Computed values

formula  symmetry  functional  ρ(300 K) [μΩ-cm]
Sb2 Sc3 Te1  No. 71  PBEsol + SOC  21.0
Fe4 Ga1 Ir2 Si1  No. 115  DFT-PBEsol  14.0
SrLa2Ag3  P4/mmm  DFT-r2SCAN  38.0
B2 Ca3 Ni6 Pd1  No. 166  DFT-r2SCAN  19.0
La4Sb3  I-43d  DFT-r2SCAN  190.0
CaAu  Cmcm  PBEsol + SOC  18.0
Au4 Cr1  No. 87  DFT-PBEsol  8.0
Ir1 Si2 Zr2  No. 127  DFT-r2SCAN  78.0
HfNi2Si2  I4/mmm  PBEsol + SOC  12.0
Ca3CuAg  P21/m  DFT-r2SCAN  22.0
Ni4 Si1 Sm1  No. 65  DFT-r2SCAN  17.0
NiPdGe  P4/nmm  DFT-r2SCAN  12.0